Computed values

With r²SCAN+SOC, we obtain for a neutral Th vacancy (V_Th) in AlB2-type thorium disilicide (24-atom supercell, Si-rich conditions) (remark: doubtful: it includes the strain energy of another functional's geometry) a ΔE_f of 2.2 eV.
With AM05, we obtain for the (110) surface of intermetallic TaPtCuZn [F-43m] (17.4 Å slab) a computed band gap E_g of 0.0 eV.
Calculations on the (100) surface of HfZrSn₂S₈ (hafnium zirconium tin sulfide) [I-4m2] (4.2 Å slab) with SCAN+rVV10 yield an E_vac − E_CBM of 4.3 eV.
With SevenNet-0 (machine-learned potential), we obtain for a neutral Hf vacancy (V_Hf) in HfTiGe (hafnium titanium germanide) [P4/nmm] (24-atom host supercell, chemical potentials taken from the elemental phases) a ΔE_f of 2.8 eV.
Calculations on PbCo₂F₆ (lead cobalt fluoride) [P-31m] with MVS yield a highest spin magnetic moment among all atomic sites of 2.784 μB.
With MACE-MPA-0 (machine-learned potential), we obtain for the (11-20) surface of Sn₂AsTe [R-3m] (8.4 Å slab) a surface energy γ of 0.2 J m-2.
With r²SCAN+D3(BJ), we obtain for a neutral Te vacancy (V_Te) (site 6 of 6) in BiInSb₂Te₆ [P1] (30-atom host supercell, chemical potentials taken from the elemental phases) a ΔE_f of 1.8 eV.
With vdW-DF3-opt1, we obtain for intermetallic LaIn₂Sn [P4/mmm] a near-Fermi-level density of states (DOS, window half-width ≈ 0.4 eV) of 0.532 states/eV per atom.
Calculations on SnSi₃ (tin silicide) [P3m1] with HISS yield a near-Fermi-level density of states (DOS, window half-width ≈ 0.4 eV) of 0.032 states/eV per atom.
Calculations on the (0001) surface of Au (gold) [R-3m] (4.8 Å slab) with HSE06 yield a near-Fermi-level density of states (DOS, window half-width ≈ 0.2 eV) of 0.245 states/eV per atom.
Calculations on Al₄SbP₃ [P-43m] with PBEsol yield a volume per atom of 22 Å3/atom.
With HSE06, we obtain for a Sb-for-Te substitution (Sb_Te) (next to 6 Sn) in Sn₄Ge₂S₃Te₃ [Pm] (1 out of 6) (remark: doubtful: the cell isn't fully relaxed) a computed energy gap between occupied and unoccupied states of 0.000 eV.
With HSE06, we obtain for intermetallic FrPbBi [Imm2] a unit-cell parameter a of 7.275 angstrom, a length of lattice vector b of 7.481 angstrom, a c of 10.43 angstrom, a density of 7.479 g/cm^3, a ⟨d_NN⟩ of 3.467 angstrom and a minimum nearest-neighbour distance of 3.020 angstrom.
With HSE06, we obtain for the (0001) surface of intermetallic LaY₄ [R-3m] (14.4 Å slab) a work function Φ of 3.2 eV.
Calculations on a neutral I-on-Br antisite (I_Br) in Cs₂SnBr₄I₂ [I4/mmm] (36-atom host supercell, chemical potentials taken from the elemental phases) with PET-OMAD-S (machine-learned potential) yield a ΔE_f of 0.5 eV.
Calculations on the (101) surface of BaIr₂B₂ (barium iridium boride) [I4/mmm] (11.1 Å slab) with r2SCAN yield a near-Fermi-level density of states (DOS, window half-width ≈ 0.2 eV) of 0.429 states/eV per atom.
Calculations on a Sn-for-Hf substitution (Sn_Hf) (site 3 of 5) in Hf₄InN (hafnium indium nitride) [P2/m] (dopant: Sn, 6.25%) with v2-sregTM (remark: doubtful: the average over energy may be far from the value at the Fermi level itself, and can even change the other way) yield a near-Fermi-level density of states (DOS, window half-width ≈ 0.4 eV) of 0.580 states/eV per atom.
Calculations on the (010) surface of In₃GaN₂As₂ [Cm] (7.7 Å slab) with PBEsol yield a surface energy γ of 0.6 J m-2.
With PET-MAD-S 1.6+D3(BJ) (machine-learned potential), we obtain for a sheet of HfZrSSe3 [Cm] (1 layer) an E_f of -1.6 eV atom⁻¹.
Calculations on a P-for-Se substitution (P_Se) (next to 1 Rh and 2 Sb) in a sheet of RhSbSe₄ (1 out of 24) with HISS yield a computed energy gap between occupied and unoccupied states of 0.941 eV, a net spin magnetization integrated over the cell of 1 μB and a highest spin magnetic moment among all atomic sites of 0.335 μB.
Calculations on a neutral Zr vacancy (V_Zr) in intermetallic ZrNi₂Cu [I4/mmm] (32-site supercell) with HSE06 yield a near-Fermi-level density of states (DOS, window half-width ≈ 0.4 eV) of 0.338 states/eV per atom.
With B3LYP, we obtain for Hf5ZrS2Se10 [P1] a computed band gap E_g of 1.6 eV.
Calculations on a (10-10) slab of intermetallic ScZr₈ (approximately 7 Å in thickness, {11-20}-oriented in the parent hexagonal frame, titanium in place of the outermost zirconium) with PBEsol yield a computed band gap E_g of 0.0 eV.
With HSE06, we obtain for the (100) surface of intermetallic RuCo₂Ni₂ [C2/m] (7.2 Å slab) a net magnetization of 1.4 Bohr magnetons per atom.
With r²SCAN+D3(BJ), we obtain for Ge2SSe3 [Cm] an E_f of -0.3 eV atom⁻¹.
With BLYP, we obtain for Sc2MnFeCGe2 [Cm] a computed band gap E_g of 0.0 eV.
Calculations on ScWF₆ (scandium tungsten fluoride) [Fm-3m] with r2SCAN yield a unit-cell parameter a of 8.119 angstrom.
Calculations on HfWN₂ (hafnium tungsten nitride) [P-6] with PET-MAD-S 1.6 (machine-learned potential) yield an elastic stiffness constant C44 of 182.1 GPa and a Poisson's ratio from the Hill-averaged bulk and shear moduli of 0.264.
With EAM (force field), we obtain for intermetallic CoPt₃Ni₄ [C2] a volume per atom of 12 Å3/atom.
Calculations on a neutral Sb vacancy (V_Sb) in In₃As₂Sb [P6₃mc] (36-atom host supercell, chemical potentials taken from the elemental phases) with PET-OMat-S (machine-learned potential) yield a ΔE_f of 1.5 eV.
With HISS, we obtain for KNaLi2S2 [P4mm] a computed largest spacing between adjacent energy levels near the Fermi level of 4.276 eV and a computed energy gap between occupied and unoccupied states of 4.276 eV.
Calculations on a Ge-for-Si substitution (Ge_Si) (6-fold site) in BaAu₆Si₈ (barium gold silicide) [R-3] (1 out of 16) with r2SCAN yield an energy of substitution of 0.2 eV.